DFT results

wakefieldite (YVO4), [001]–[100] shear strain: +3%
functional: DFT-PBEsol
elastic strain energy: 1.691 meV per atom
shear component of the stress tensor: 1.374 GPa

In2AlN3 (space group #119), (001) plane strained biaxially by +1.5%, remaining dimensions unchanged
functional: DFT-PBEsol
elastic strain energy: 5.728 meV per atom
mean in-plane stress (negative in compression): 4.742 GPa

Ge3Si (space group #160), under biaxial strain of +1% in the (0001) plane
functional: DFT-PBEsol
elastic strain energy: 2.415 meV per atom
mean in-plane stress (negative in compression): 1.725 GPa

GaAl4N2P3 (space group I-4m2), +1.6% biaxial strain in the (001) plane
functional: DFT-PBEsol
elastic strain energy: 3.625 meV per atom
mean in-plane stress (negative in compression): 2.330 GPa

PbFCl-type BaFCl, [001]–[110] shear strain: +1.2%
functional: r2SCAN+D4
elastic strain energy: 0.225 meV per atom
shear component of the stress tensor: 0.259 GPa

Al2AsSb (space group #115), -1.5% axial strain in the [110] direction
functional: DFT-PBEsol
elastic strain energy: 1.113 meV per atom
stress along the uniaxial loading direction (positive for tension): -0.898 GPa

PtCu3 (space group Pm-3m), +3% uniaxial strain along [110]
functional: MEAM (force field)
elastic strain energy: 4.093 meV per atom
stress along the uniaxial loading direction (positive for tension): 3.226 GPa

Ba2SrPbSe4 (space group #10), under biaxial strain of +0.75% in the (001) plane
functional: DFT (LDA)
elastic strain energy: 0.739 meV per atom
mean in-plane stress (negative in compression): 0.496 GPa

FeSi-type RuGe, +1% axial strain in the [111] direction
functional: DFT-PBEsol
elastic strain energy: 1.281 meV per atom
stress along the uniaxial loading direction (positive for tension): 2.938 GPa

K2TlCl3 (space group #71), under biaxial strain of +0.5% in the (100) plane
functional: SevenNet-0 (machine-learned potential)
elastic strain energy: 0.134 meV per atom
mean in-plane stress (negative in compression): 0.126 GPa

YCuSnSe2S (space group #9), under biaxial strain of +2.4% in the (100) plane
functional: r2SCAN+rVV10
elastic strain energy: 7.900 meV per atom
mean in-plane stress (negative in compression): 2.171 GPa

Zr4CdGa (space group I422), -1% uniaxial strain along [110]
functional: MACE-MPA-0 (machine-learned potential)
elastic strain energy: 0.458 meV per atom
stress along the uniaxial loading direction (positive for tension): -0.670 GPa